## FeCo2Ni (P-6m2, no. 187)
PET-OMat-S (machine-learned potential) results
elastic modulus C44: 69.49 GPa
Poisson's ratio νH in the Hill approximation: 0.273
speed of sound (longitudinal, polycrystalline): 5.355 km/s
polycrystalline shear wave velocity: 2.991 km/s
Debye temperature derived from elastic moduli: 448.8 K

## half-Heusler TaFeSb (F-43m, no. 216)
r2SCAN+rVV10 results
elastic modulus C44: 84.00 GPa
Poisson's ratio νH in the Hill approximation: 0.281
speed of sound (longitudinal, polycrystalline): 5.320 km/s
polycrystalline shear wave velocity: 2.938 km/s
Debye temperature derived from elastic moduli: 377.8 K

## HfSi5N8 (I-4)
PET-MAD-S 1.6 (machine-learned potential) results
elastic modulus C44: 138.4 GPa

## HfNiSi4 (R-3m)
PET-OMat-S (machine-learned potential) results
elastic modulus C44: 76.12 GPa

## Mg6N2PSb (P4/mmm)
PET-OMat-S (machine-learned potential) results
elastic modulus C44: 66.09 GPa

## Ni2SeS (P-6m2, no. 187)
PET-OMat-S (machine-learned potential) results
elastic modulus C44: 7.74 GPa
Poisson's ratio νH in the Hill approximation: 0.434

## KNaAl2Te4 (I422, no. 97)
PET-OMAD-S (machine-learned potential) results
elastic modulus C44: 13.03 GPa
Poisson's ratio νH in the Hill approximation: 0.237
speed of sound (longitudinal, polycrystalline): 3.020 km/s
polycrystalline shear wave velocity: 1.774 km/s
Debye temperature derived from elastic moduli: 189.2 K

## SnGe (P63mc, no. 186)
GFN1-xTB (tight binding) results
elastic modulus C44: 19.20 GPa
Poisson's ratio νH in the Hill approximation: 0.341
Vickers hardness (empirical model): 3.504 GPa
speed of sound (longitudinal, polycrystalline): 4.133 km/s
polycrystalline shear wave velocity: 2.032 km/s
Debye temperature derived from elastic moduli: 223.0 K